## MgSi₂ (R3̄m)
r2SCAN results
unscreened plasma energy of free electrons: 4.75 eV
least unscreened plasma energy over polarisations: 3.94 eV
lowest plasmon: 15.83 eV
interband onset: 0.79 eV
sunlight absorbed by an opaque piece: 55 %
daylight through a 10 nm film: 35 %

## ScNi (Pm3̄m)
r2SCAN results
unscreened plasma energy of free electrons: 6.59 eV
lowest plasmon: 13.39 eV
plasmonic quality −ε1/ε2 at 633 nm: 0.15
sunlight absorbed by an opaque piece: 41 %
daylight through a 10 nm film: 50 %
mean interband ε2 from 800 to 2500 nm: 11

## Sc₄NiRh₂Zn (R3̄m)
r2SCAN results
unscreened plasma energy of free electrons: 4.94 eV
least unscreened plasma energy over polarisations: 4.81 eV
lowest plasmon: 13.25 eV
plasmonic quality −ε1/ε2 at 633 nm: 0.33
sunlight absorbed by an opaque piece: 40 %
daylight through a 10 nm film: 49 %

## MgHfNiRh (F4̄3m)
r2SCAN results
unscreened plasma energy of free electrons: 5.45 eV
lowest plasmon: 14.51 eV
sunlight absorbed by an opaque piece: 41 %
daylight through a 10 nm film: 39 %
mean interband ε2 from 800 to 2500 nm: 25

## Ti6RhC4 (Cmcm)
r2SCAN results
unscreened plasma energy of free electrons: 2.19 eV
least unscreened plasma energy over polarisations: 1.88 eV
lowest plasmon: 11.67 eV
sunlight absorbed by an opaque piece: 45 %
daylight through a 10 nm film: 24 %
width of hyperbolic range: 0.00 eV

## Y₆IrZn₅ (Cmmm)
r2SCAN results
unscreened plasma energy of free electrons: 3.20 eV
least unscreened plasma energy over polarisations: 2.86 eV
lowest plasmon: 12.79 eV
sunlight absorbed by an opaque piece: 46 %
daylight through a 10 nm film: 29 %
width of hyperbolic range: 0.00 eV

## Ba2Ga3Al4Sn (P-4m2)
r2SCAN results
unscreened plasma energy of free electrons: 4.54 eV
least unscreened plasma energy over polarisations: 1.71 eV
lowest plasmon: 11.95 eV
sunlight absorbed by an opaque piece: 39 %
daylight through a 10 nm film: 15 %
width of hyperbolic range: 0.19 eV

## Ca₂Sn₂Bi₃ (C2/m)
r2SCAN+rVV10 results
unscreened plasma energy of free electrons: 2.41 eV
least unscreened plasma energy over polarisations: 1.16 eV
lowest plasmon: 12.83 eV
sunlight absorbed by an opaque piece: 47 %
daylight through a 10 nm film: 19 %
width of hyperbolic range: 0.04 eV

## La₃Pd₁₃B₂ (P6/mmm)
r2SCAN results
unscreened plasma energy of free electrons: 3.10 eV
lowest plasmon: 21.45 eV
plasmonic quality −ε1/ε2 at 633 nm: 0.03
sunlight absorbed by an opaque piece: 42 %
daylight through a 10 nm film: 24 %
width of hyperbolic range: 0.00 eV

## La₂ZnAs₄ (I4̄m2)
r2SCAN results
unscreened plasma energy of free electrons: 4.48 eV
least unscreened plasma energy over polarisations: 0.52 eV
lowest plasmon: 14.68 eV
sunlight absorbed by an opaque piece: 51 %
daylight through a 10 nm film: 45 %
width of hyperbolic range: 1.18 eV

## Y₃Au₂Zn₃ (Cmcm)
r2SCAN results
unscreened plasma energy of free electrons: 3.11 eV
least unscreened plasma energy over polarisations: 2.54 eV
lowest plasmon: 12.74 eV
plasmonic quality −ε1/ε2 at 633 nm: 1.0
sunlight absorbed by an opaque piece: 34 %
daylight through a 10 nm film: 42 %

## Th₇Rh₃ (P6₃mc)
r2SCAN results
unscreened plasma energy of free electrons: 2.11 eV
least unscreened plasma energy over polarisations: 2.05 eV
lowest plasmon: 12.72 eV
plasmonic quality −ε1/ε2 at 633 nm: 0.67
sunlight absorbed by an opaque piece: 29 %
daylight through a 10 nm film: 20 %

## Sc₄SbSe₂S (P2/m)
r2SCAN results
unscreened plasma energy of free electrons: 3.56 eV
least unscreened plasma energy over polarisations: 3.00 eV
lowest plasmon: 17.72 eV
sunlight absorbed by an opaque piece: 53 %
daylight through a 10 nm film: 54 %
width of hyperbolic range: 0.21 eV

## La₂Pd₃Zn₆ (P6̄2m)
r2SCAN results
unscreened plasma energy of free electrons: 4.38 eV
least unscreened plasma energy over polarisations: 3.93 eV
lowest plasmon: 11.66 eV
plasmonic quality −ε1/ε2 at 633 nm: 0.65
sunlight absorbed by an opaque piece: 32 %
daylight through a 10 nm film: 26 %

## Mg₄NiIn (C2/c)
r2SCAN results
unscreened plasma energy of free electrons: 4.69 eV
least unscreened plasma energy over polarisations: 4.16 eV
lowest plasmon: 11.27 eV
plasmonic quality −ε1/ε2 at 633 nm: 0.67
sunlight absorbed by an opaque piece: 26 %
daylight through a 10 nm film: 18 %

## Ni₆IrZn₅ (Immm)
r2SCAN results
unscreened plasma energy of free electrons: 3.28 eV
least unscreened plasma energy over polarisations: 3.06 eV
lowest plasmon: 13.30 eV
plasmonic quality −ε1/ε2 at 633 nm: 0.59
sunlight absorbed by an opaque piece: 34 %
daylight through a 10 nm film: 25 %

## Zr4IrGa (I422)
r2SCAN results
unscreened plasma energy of free electrons: 2.94 eV
least unscreened plasma energy over polarisations: 1.82 eV
lowest plasmon: 16.83 eV
plasmonic quality −ε1/ε2 at 633 nm: 0.31
sunlight absorbed by an opaque piece: 36 %
daylight through a 10 nm film: 25 %

## Ba4MnPa3O12 (Im-3m)
r2SCAN results
unscreened plasma energy of free electrons: 0.63 eV
lowest plasmon: 0.28 eV
interband onset: 4.83 eV
width of clear window above plasmon: 4.55 eV
sunlight absorbed by an opaque piece: 87 %
daylight through a 10 nm film: 94 %

## HfAu₄Al₃ (R3̄m)
r2SCAN results
unscreened plasma energy of free electrons: 5.01 eV
least unscreened plasma energy over polarisations: 4.53 eV
lowest plasmon: 14.69 eV
plasmonic quality −ε1/ε2 at 633 nm: 0.16
sunlight absorbed by an opaque piece: 35 %
daylight through a 10 nm film: 17 %

## Y₆Ge₂PS₃ (C2/m)
r2SCAN results
unscreened plasma energy of free electrons: 3.29 eV
least unscreened plasma energy over polarisations: 3.15 eV
lowest plasmon: 16.52 eV
sunlight absorbed by an opaque piece: 63 %
daylight through a 10 nm film: 47 %
width of hyperbolic range: 0.00 eV

## Ca₂PdPt₂ (Immm)
r2SCAN results
unscreened plasma energy of free electrons: 3.69 eV
least unscreened plasma energy over polarisations: 2.82 eV
lowest plasmon: 9.24 eV
plasmonic quality −ε1/ε2 at 633 nm: 0.10
sunlight absorbed by an opaque piece: 48 %
daylight through a 10 nm film: 42 %

## NiAs-type AlAs (P6₃/mmc)
r2SCAN results
unscreened plasma energy of free electrons: 3.66 eV
least unscreened plasma energy over polarisations: 3.37 eV
sunlight absorbed by an opaque piece: 53 %
daylight through a 10 nm film: 13 %
mean interband ε2 from 800 to 2500 nm: 2.5

## TbPt₄In (F4̄3m)
r2SCAN results
unscreened plasma energy of free electrons: 3.68 eV
lowest plasmon: 13.08 eV
sunlight absorbed by an opaque piece: 42 %
daylight through a 10 nm film: 15 %
mean interband ε2 from 800 to 2500 nm: 38

## NbTe3 (P21/m)
r2SCAN+rVV10 results
unscreened plasma energy of free electrons: 3.92 eV
least unscreened plasma energy over polarisations: 1.06 eV
lowest plasmon: 18.04 eV
sunlight absorbed by an opaque piece: 54 %
daylight through a 10 nm film: 33 %
width of hyperbolic range: 0.26 eV